Calculated properties

At the RPBE ΔSCF on r2SCAN+rVV10 geometries level, a surface Ru atom (bonded to 9 Ru, and to Cl and Mo of the adsorbate; 0.1 Å above the adsorbate-free surface's top heavy atom) beside the adsorbed product of the step MoOCl4 → MoOCl3* + Cl* on Ru(0001) (clean surface) (coverage 0.99 per nm²) (remark: its lab check passed, but had no case like this; the product may have lower forms) shows a core-level Ru 3d5/2 binding energy (from the Fermi level, calibrated to one measured line) of 279.79 eV and a core-level Ru 3d5/2 binding-energy shift (relative to the substrate's own line) of -0.20 eV. According to r2SCAN ΔSCF on r2SCAN+rVV10 geometries, a surface Ru atom (bonded to H, 6 Al and 4 Ru, and to C of the adsorbate; 0.1 Å above the adsorbate-free surface's top heavy atom) beside intact adsorbed HCHO on clean RuAl(110) surface (coverage 1.00 per nm²) (remark: its lab check passed, but had no case like this; its calibration, in a metal, may not carry over) has a core-level Ru 3d5/2 binding energy (from the Fermi level, calibrated to one measured line) of 278.88 eV.